CoNiSi4 (space group Imma), neutral Si-site vacancy (next to 1 Co and 3 Ni), 24-atom cell, chemical potentials of the pure elements; DFT-LDA (remark: doubtful: it includes the strain energy of another functional's geometry); formation energy 2.42 eV
HfZrTi2Si8 (space group Cm), neutral antisite Ti on the Si sublattice (site 2 of 6), 24-atom cell, chemical potentials of the pure elements; DFT (r2SCAN); formation energy -0.26 eV
SnGe3Si8 (space group P3m1), neutral Ge-site vacancy (site 3 of 3), 36-atom cell, chemical potentials of the pure elements; DFT (PBE); formation energy 3.07 eV
Hf2TiCN2 (space group Imm2), neutral antisite N on the C sublattice, 30-atom cell, chemical potentials of the pure elements; DFT (r2SCAN) (remark: doubtful: it includes the strain energy of another functional's geometry); formation energy -1.47 eV
zinc aluminum selenide (space group I-4), neutral Al-site vacancy (site 1 of 2), 35-atom cell, chemical potentials of the pure elements; DFT (PBE); formation energy 3.82 eV
CdZnTe2 (space group P-4m2), neutral Cd-site vacancy, 32-atom cell, chemical potentials of the pure elements; DFT (PBEsol) (remark: doubtful); formation energy 2.09 eV
defect chalcopyrite CdGa2Te4 (space group I-4), neutral Ga vacancy (site 2 of 2), 35-atom cell, from the pure elements; DFT (PBE); formation energy 2.32 eV
Mo3S4Se2, neutral S-site vacancy (site 2 of 4) in a sheet, 27-atom cell, chemical potentials of the pure elements; DFT (PBEsol); formation energy 2.95 eV
InAlB2P4 (space group R3m), neutral Al vacancy, 32-atom cell, from the pure elements; PET-OMat-S (machine-learned potential); formation energy 2.55 eV
HfNbCN (space group P3m1), neutral N-site vacancy, 36-atom cell, chemical potentials of the pure elements; DFT (PBE); formation energy 2.29 eV
SiGe5N8 (space group Cc), neutral Ge-site vacancy (site 3 of 5), 28-atom cell, chemical potentials of the pure elements; DFT (PBEsol); formation energy 9.45 eV
Al2SeS (space group R3m), neutral S-on-Se antisite, 28-atom cell, from the pure elements; MACE-MPA-0+D3(BJ) (machine-learned potential); formation energy -0.56 eV
LiBC5 (space group Amm2), neutral interstitial B, 28-atom cell, chemical potentials of the pure elements; rSCAN (remark: doubtful: it includes the strain energy of another functional's geometry); formation energy 4.18 eV
Pd2Zn (space group Pnma), neutral Pd-on-Zn antisite, 24-atom cell, Pd-rich; PET-OMat-S (machine-learned potential); formation energy 0.09 eV
Ga4Te2SeS (space group P3m1), neutral antisite S on the Se sublattice, 32-atom cell, chemical potentials of the pure elements; PET-OMAD-S+D3(BJ) (machine-learned potential); formation energy -0.30 eV
PbGeC2 (space group P3m1), neutral Ge-site vacancy (site 2 of 2), 32-atom cell, chemical potentials of the pure elements; MACE-MPA-0 (machine-learned potential); formation energy 3.33 eV
LiAlO2 (space group P41212), neutral Al-on-Li antisite, 32-atom cell, from the pure elements; MACE-MPA-0 (machine-learned potential) (remark: doubtful); formation energy 3.12 eV
spinel cadmium indium oxide, neutral Cd-site vacancy, 28-atom cell, chemical potentials of the pure elements; DFT-LDA (remark: doubtful: it includes the strain energy of another functional's geometry); formation energy 6.17 eV
Ge5C (space group P3m1), neutral He interstitial, 24-atom cell, C-rich; DFT (r2SCAN); formation energy 0.90 eV
H2CdGeO4 (space group Pm), neutral Cd vacancy, 32-atom cell, from the pure elements; DFT (PBEsol); formation energy 4.51 eV
Sn3Ge5 (space group P3m1), neutral Sn-site vacancy (next to 3 Ge and 1 Sn), supercell size: 32 atoms, chemical potential limit: Sn-rich; PET-MAD-S 1.6 (machine-learned potential); formation energy 0.73 eV
CdZnSnO4 (space group Imma), neutral Zn vacancy, 28-atom cell, from the pure elements; MACE-MPA-0 (machine-learned potential); formation energy 4.73 eV
GeSi9 (space group Cm), neutral Ge-on-Si antisite (site 2 of 9), 30-atom cell, Si-rich; AM05 (remark: doubtful: it includes the strain energy of another functional's geometry); formation energy -0.03 eV
Ge3C (space group R3m), neutral C-site vacancy, supercell size: 28 atoms, chemical potential limit: Ge-rich; DFT (PBEsol) (remark: doubtful: it includes the strain energy of another functional's geometry); formation energy -0.61 eV
LaYAl2O6 (space group R32), neutral Y-site vacancy, 40-atom cell, chemical potentials of the pure elements; PET-OMat-S+D3(BJ) (machine-learned potential); formation energy 12.26 eV
Na2Ti2Sb2O (space group I4/mmm), neutral interstitial Sb, 35-atom cell, chemical potentials of the pure elements; DFT (PBE) (remark: doubtful: it includes the strain energy of another functional's geometry); formation energy 3.42 eV
CrHf2CN2 (space group P3m1), neutral antisite Cr on the Hf sublattice (next to 3 C and 3 N), 24-atom cell, chemical potentials of the pure elements; DFT (PBEsol) (remark: doubtful); formation energy 3.24 eV
SrCu2Ge2 (space group I4/mmm), neutral Ge-site vacancy, 25-atom cell, chemical potentials of the pure elements; DFT (PBEsol); formation energy 2.05 eV
GeSi7 (space group Pm), neutral H interstitial, supercell size: 32 atoms, chemical potential limit: Ge-rich; DFT (PBEsol); formation energy 1.37 eV
GaAlAs2 (space group Cm), neutral As-site vacancy (site 1 of 4), 32-atom supercell under -0.8% (100) biaxial strain ({0001} of the parent hexagonal lattice), pure-element chemical potentials; DFT (PBEsol); formation energy 3.14 eV
HfSn2S4Se2 (space group P3m1), neutral Se-site vacancy (next to 3 Hf), 36-atom cell, chemical potentials of the pure elements; DFT (PBE) (remark: doubtful: it includes the strain energy of another functional's geometry); formation energy 3.61 eV
InGaAsSb (space group P3m1), neutral Ga-site vacancy (next to 4 As), 32-atom cell, chemical potentials of the pure elements; PET-OMat-S (machine-learned potential); formation energy 2.48 eV